DFT results

Formula & System & Method & Remark & Result \\
\hline
diamond cubic Si & O_i-In_Si, charge 0, Cs symmetry, local vibrational mode: the 2nd highest of 2, mostly of atoms other than the defect's O & RPBE at r2SCAN's lattice & - & ω_harm (64-site cell, 1 k-point) 598 cm^-1 \\
Q³ α-cristobalite SiO2(101) surface (4.9 SiOH nm⁻²) & band of the bend of CH bonded to two C and Hf (mixed with the C-C stretch of CH bonded to two C and Hf; the highest in wavenumber of 6 such; 2 modes per cell) at the reacting site after the step O-Hf(C5H5)(NMe2)2* → O-HfH(C5H5)(NMe2)* + MeN=CH2 (earlier: HfCp(NMe2)3 binds at O-H and loses NMe2 as HNMe2), 1.6 nm² supercell & r2SCAN+rVV10 & such values missed their lab check in r2SCAN+rVV10; the product may have lower forms & intensity-weighted ⟨ν̃_harm⟩ 1461 cm^-1; harmonic wavenumber with deuterium substituted for hydrogen 1350 cm^-1 \\